DFT results

With r²SCAN+rVV10, we obtain for MeOH adsorbed on 4H-SiC(0001), with one H on each top Si atom (coverage 1.02 per nm², intact) (remark: not checked against measurements) an E_ad (negative values indicate attraction to the surface) of -0.17 eV. Calculations on a gain peak (mostly the bend of OH bonded to two Al and Hf; the higher in wavenumber of 2 such) in the infrared difference spectrum (after less before, reacting groups only, field normal to the surface, 20 cm-1 line width) of the step O-H* + HfI4 → O-HfI3* + HI on hydroxylated (0001) surface of α-Al2O3 at a bridging OH coverage of 15.3 nm⁻² (A_cell = 1.4 nm²) with r²SCAN+rVV10 (remark: such values missed their lab check in r2SCAN+rVV10; the product may have lower forms) yield a harmonic wavenumber of 1120 cm^-1. Calculations on gaseous Cu(hfac)(vtms) (name: (hexafluoroacetylacetonato)(vinyltrimethylsilane)copper) with binary-encounter-Bethe (BEB) theory on Hartree-Fock orbitals with an ωB97M-V threshold (remark: not checked against measurements; its ionization threshold is unsure; Hartree-Fock's electronic state may differ from DFT's) yield a total electron ionization cross section at 70 eV of 30.8 Å², a total electron ionization cross section at 100 eV of 32.1 Å², a total electron ionization cross section at 200 eV of 28.3 Å², a total electron ionization cross section at 500 eV of 18.2 Å² and a total electron ionization cross section at 1000 eV of 11.5 Å². Calculations on tetragonal (P42/nmc) HfO2 with Sc on 6.25% of the cation sites and compensating vacancies on 1.56% of the O sites (clamped to the polar phase's (111) plane at 0% biaxial strain, in its own lowest orientation, one quasi-random Hf30Sc2O63 cell) with LDA (remark: not checked against measurements; the tetragonal cell is distorted, and is tetragonal only on average) yield a minimum pseudocubic lattice parameter of 5.027 angstrom, a length of the middle pseudocubic axis of 5.073 angstrom and a longest pseudocubic lattice constant of 5.077 angstrom. With binary-encounter-Bethe (BEB) theory on Hartree-Fock orbitals with an ωB97M-V threshold, we obtain for gaseous TaF3 (name: tantalum trifluoride) (remark: not checked against measurements; Hartree-Fock's electronic state may differ from DFT's) a total electron ionization cross section at 10 eV of 0.344 Å², a total electron ionization cross section at 12 eV of 0.758 Å², a total electron ionization cross section at 15 eV of 1.26 Å², a total electron ionization cross section at 20 eV of 2.02 Å², a total electron ionization cross section at 30 eV of 3.98 Å² and a total electron ionization cross section at 50 eV of 5.85 Å². With transition-state theory on rev-vdW-DF2//r²SCAN+rVV10, we obtain for the reaction Hf(NEtMe)4 → C12H31HfN4* + H* (by C-H scission; Hf(NEtMe)4 = tetrakis(ethylmethylamido)hafnium) at a full inhibitor layer of (dimethylamino)trimethylsilane (bound by SiMe3(NMe2) → SiC5H14N* + ½ H2; 1.9 per nm²), less one molecule per cell, on clean Ru(0001) surface (at a gas pressure of 10 Pa, in a 1.57 nm² simulation cell) (remark: not checked against measurements; an unconfirmed saddle; assumes that the H is carried off; the inhibitors move aside, over an unknown barrier; with estimated vibrations) a log10 of net reaction events per site per second at 150 °C, disregarding competing reactions of 4.1, a log10 of net reaction events per site per second at 250 °C, disregarding competing reactions of 4.1 and a log10 of net reaction events per site per second at 350 °C, disregarding competing reactions of 4.0. With r2SCAN, we obtain for an In atom (neighbours O at 2.10, 2.11, 2.13, 2.15, 2.26 and 2.29 Å; nearest metal Zn at 2.81 Å; 4.74 Å from the defect) at an O vacancy (charge +1; the missing O was bonded to 1 In, 1 Ga and 2 Zn; nearest metals Zn at 1.9 Å, Zn at 1.9 Å, Ga at 2.0 Å, In at 2.4 Å and In at 3.3 Å) in amorphous phase of In-Ga-Zn-O with 2:3:1 cation stoichiometry (remark: not checked against measurements; a learned potential made the glass; the structure isn't a minimum in HSE06; this method's Ga and In couplings were 30 to 70% too small in two measured radicals; the isotropic part lacks core polarization; this form is never the stable one in HSE06) an A_iso(¹¹⁵In) of 62.6 MHz, a ¹¹⁵In hyperfine interaction along the principal axis of weakest coupling of 60.5 MHz, a principal ¹¹⁵In hyperfine coupling constant of intermediate magnitude of 60.8 MHz and a principal value of A(¹¹⁵In) with the largest magnitude of 66.6 MHz. With PBEsol, we obtain for wurtzite GaN with Ca on 16.7% of the cation sites and Ge on 16.7% of the cation sites (stress-free, one quasi-random Ga32Ca8Ge8N48 cell) (remark: not checked against measurements) a k_t^2 of 2.4 %.